At the r2SCAN+rVV10 level, BrO2SbZn in P21/m shows a volume per atom of 18.6 Å³ per atom. According to r²SCAN, BaIr2P2 in P3221 has a theoretical smallest direct gap including spin–orbit coupling (SOC) of 0.23 eV. According to r²SCAN, ordered SrIn1.5Ga2.5 in P-4m2 has a worst-axis ρ_0λ of 78.9 ×10⁻¹⁶ Ω m². According to r²SCAN, C4Gd4Ni13 in Cmmm has a g(E_F) of 0.40 per eV per atom. At the r2SCAN+rVV10 level, SrGeBi in Cmcm shows a σ_abs/V for a small spherical nanoparticle in water at λ = 400–700 nm of 22 μm²/μm³ and a σ_abs/V for a small spherical nanoparticle in water at λ = 700–1350 nm of 5.9 μm²/μm³. According to r²SCAN, Ca4AuIn in C2/c has a theoretical E_gap of 0.00 eV. According to r²SCAN, CaLaO4 in Cm has an electric field gradient V_zz at Ca of 1.88 ×10²¹ V/m², an electric field gradient asymmetry η at the calcium nucleus of 0.21, a magnitude of the Ca quadrupole coupling constant of 1.86 MHz, a frequency of the uppermost Ca NQR line of 0.396 MHz, an electric field gradient V_zz at La of 5.33 ×10²¹ V/m² and an electric field gradient asymmetry η at the lanthanum nucleus of 0.08. At the r²SCAN level, K2Pb3F8 in C2/m shows a conduction-band effective mass of 0.74 m₀. At the r²SCAN level, Cu2(HF)2(HF2)F2 in C2/c shows a formation enthalpy of -1.59 eV atom⁻¹. According to r²SCAN, Fe3Ni3Rh2 in Pmmm has a plasma energy ħω_p of 5.59 eV, an RMS Fermi velocity of 4.78 ×10⁵ m/s, a ρλ of 9.46 ×10⁻¹⁶ Ω m², a min. plasma freq. of 5.50 eV, a plasma frequency along the direction where it is highest of 5.64 eV and a ρ_0λ along the best axis of 8.71 ×10⁻¹⁶ Ω m². According to r²SCAN, La2MnNi9 in Cmmm has an electric field gradient V_zz at La of 7.25 ×10²¹ V/m², an electric field gradient asymmetry η at the lanthanum nucleus of 0.04, a magnitude of the La quadrupole coupling constant of 36.1 MHz, a frequency of the uppermost La NQR line of 7.74 MHz, an electric field gradient V_zz at Mn of 7.62 ×10²¹ V/m² and an electric field gradient asymmetry η at the manganese nucleus of 0.77. According to r²SCAN, ordered SrMg0.5Zn1.5Si2 in P-4m2 has an optical reflectivity R at 450 nm of 52 %, an optical reflectivity R at 550 nm of 44 %, an optical reflectivity R at 633 nm of 44 % and an optical reflectivity R at 650 nm of 44 %. According to r²SCAN, FeCo2Pd6 in C2/m has a compression modulus of 176 GPa. At the r²SCAN level, Be2CsH5 in P4132 shows a formation enthalpy of -0.26 eV atom⁻¹. At the r²SCAN level, AlMnNi14 in P4/mmm shows a g(E_F) of 1.13 per eV per atom. At the r²SCAN level, AgCl6IrNa in P-31c shows a local magnetic moment on Ag of 0.08 Bohr magnetons, a local magnetic moment on Ir of 0.44 Bohr magnetons and a local magnetic moment on Cl of 0.05 Bohr magnetons. According to r2SCAN+U, Co4O9Ta2 in P-3c1 has a total magnetic moment per atom of 0.00 Bohr magnetons per atom. At the r²SCAN level, CSc3Si in Pm-3m (remark: metallic, and in good metals electrons carry most of the heat) shows a PBEsol Wiedemann-Franz electronic thermal conductivity κ_el at room temperature of 27 W m-1 K-1, a B/G of 1.21, a longitudinal acoustic velocity of 8.43 km s⁻¹, a transverse wave speed c_T of 5.29 km s⁻¹, a mean sound velocity v_m of 5.82 km s⁻¹, a Debye temperature (Θ_D) of 671 K and a κ_ph,min of 1.6 W m-1 K-1. At the r2SCAN+U level, MnNbO4 in C2/m shows a B/G of 2.89, a longitudinal acoustic velocity of 6.84 km s⁻¹, a transverse wave speed c_T of 3.32 km s⁻¹, a mean sound velocity v_m of 3.74 km s⁻¹, a Debye temperature (Θ_D) of 475 K and a κ_ph,min of 1.4 W m-1 K-1. According to r²SCAN, MgAg2Zn9 in P6/mmm has a worst-axis ρ_0λ of 11.4 ×10⁻¹⁶ Ω m². According to r2SCAN+rVV10, C6H8MnN10O2 in Aea2 has an elastic constant C44 of 8.1 GPa, an elastic constant C55 of 27.7 GPa and an elastic constant C66 of 16.7 GPa. According to r2SCAN+rVV10, C14H8Cd3N10S6 in P-1 has an elastic constant C24 of -0.3 GPa, an elastic constant C25 of -0.7 GPa, an elastic constant C26 of -2.0 GPa, an elastic constant C34 of 3.4 GPa, an elastic constant C35 of -1.5 GPa and an elastic constant C36 of -1.0 GPa. According to r²SCAN, In5MgPd6 in Cmmm has a Pd 4d orbital occupancy per atom of 9.4, a DOS-weighted average of E − E_F over occupied Pd 4d states of -3.29 eV, an In 5s orbital occupancy per atom of 1.0, a DOS-weighted average of E − E_F over occupied In 5s states of -6.69 eV, an In 5p orbital occupancy per atom of 2.2 and a DOS-weighted average of E − E_F over occupied In 5p states of -3.73 eV. According to r2SCAN+rVV10, C16H20Br4CdN6O8 in P-1 has a ⟨V_Bader⟩(Cd) of 14.9 Å³, a ⟨V_Bader⟩(C) of 8.4 Å³, a ⟨V_Bader⟩(O) of 17.5 Å³, a ⟨V_Bader⟩(N) of 13.5 Å³, a ⟨V_Bader⟩(H) of 4.3 Å³ and a ⟨V_Bader⟩(Br) of 33.6 Å³. According to r2SCAN+U, BaCuF7Fe in C2 has a shortest Cu–F distance of 1.84 Å, a shortest Fe–F distance of 1.88 Å and a shortest Ba–F distance of 2.68 Å. At the HSE06 level, Cl6OsRb in R-3m shows a theoretical E_g (direct) of 2.24 eV. At the r²SCAN level, PdPt14W in P4/mmm shows an electric field gradient V_zz at W of -2.91 ×10²¹ V/m², an electric field gradient asymmetry η at the tungsten nucleus of 0.00, an electric field gradient V_zz at Pd of 1.79 ×10²¹ V/m², an electric field gradient asymmetry η at the palladium nucleus of 0.00, a magnitude of the Pd quadrupole coupling constant of 28.6 MHz and a frequency of the uppermost Pd NQR line of 8.58 MHz. At the r²SCAN level, Pd5Pt2Au in C2/m shows a magnitude of the Pd spin magnetic moment with spin-orbit coupling of 0.05 Bohr magnetons, a magnitude of the Pt spin magnetic moment with spin-orbit coupling of 0.07 Bohr magnetons and a total spin moment (SOC included) of 0.39 μB per formula unit. According to r²SCAN, InIrRhSc in F-43m has a theoretical band gap including spin-orbit coupling of 0.00 eV. At the r²SCAN level, GaIn5Mg6 in Cmmm shows a σ_abs/V for a small spherical nanoparticle in water at λ = 400–700 nm of 6.1 μm²/μm³ and a σ_abs/V for a small spherical nanoparticle in water at λ = 700–1350 nm of 3.0 μm²/μm³. At the r2SCAN+U+rVV10 level, Ca2MnBr6 in C2/m shows a hole effective mass along [010] of 1.0 m₀. According to r²SCAN, Eu2O6TaTm in C2/m has a volume per atom of 13.7 Å³ per atom.